DFT results

intermetallic Pt7Cu (Fm-3m), (001) biaxial strain, ε∥ = +3%, ε⊥ = 0
functional: r²SCAN
density of states N(E) averaged over approximately EF ± 0.2 eV: 1.324 states/eV per atom
E_strained − E_unstrained: 42.11 meV atom⁻¹
mean in-plane stress (negative in compression): 13.89 GPa

intermetallic WCoRu3 (Cm)
functional: r²SCAN
density of states N(E) averaged over approximately EF ± 0.2 eV: 0.940 states/eV per atom

intermetallic Nb2Co3Cu (R-3m)
functional: mBEEF
density of states N(E) averaged over approximately EF ± 0.2 eV: 1.159 states/eV per atom

intermetallic CrNiCo4Al2 (R-3m)
functional: HSE06
density of states N(E) averaged over approximately EF ± 0.2 eV: 0.391 states/eV per atom
spin polarization ratio near the Fermi energy: -16.56 %
maximum atom-resolved spin moment: 1.389 Bohr magnetons

intermetallic PtCd7 (Fm-3m)
functional: r²SCAN
density of states N(E) averaged over approximately EF ± 0.2 eV: 0.278 states/eV per atom

NbSnSe4, sheet, +3% biaxial strain in its plane
functional: r²SCAN
density of states N(E) averaged over approximately EF ± 0.2 eV: 0.481 states/eV per atom
E_strained − E_unstrained: 15.11 meV atom⁻¹
mean normal membrane stress (tension positive): 1.862 N/m

Rh3NiAl6 (Amm2), at 8 GPa
functional: BEEF-vdW
density of states N(E) averaged over approximately EF ± 0.2 eV: 0.435 states/eV per atom

ordered In0.75Ga0.25Sb (P4/mmm)
functional: r²SCAN
remark: doubtful
density of states N(E) averaged over approximately EF ± 0.2 eV: 0.598 states/eV per atom

intermetallic Hf4TiPt3 (Cmmm)
functional: LAK
density of states N(E) averaged over approximately EF ± 0.2 eV: 1.229 states/eV per atom

intermetallic MnAu4Mg3 (I4/mmm), (001) biaxial strain, ε∥ = +2.25%, ε⊥ = 0
functional: MS-PBEl
density of states N(E) averaged over approximately EF ± 0.2 eV: 0.323 states/eV per atom
spin polarization ratio near the Fermi energy: -12.07 %
maximum atom-resolved spin moment: 4.169 Bohr magnetons

intermetallic Mo3Pt5 (Pmm2), +3.6% uniaxial deformation along [100]
functional: PBEsol
density of states N(E) averaged over approximately EF ± 0.2 eV: 0.872 states/eV per atom
E_strained − E_unstrained: 14.46 meV atom⁻¹
uniaxial stress σ (positive in tension): 8.729 GPa

manganese iron boride (MnFeB8) (P2/m)
functional: HSEsol
density of states N(E) averaged over approximately EF ± 0.2 eV: 0.093 states/eV per atom
spin polarization ratio near the Fermi energy: -36.50 %
maximum atom-resolved spin moment: 0.818 Bohr magnetons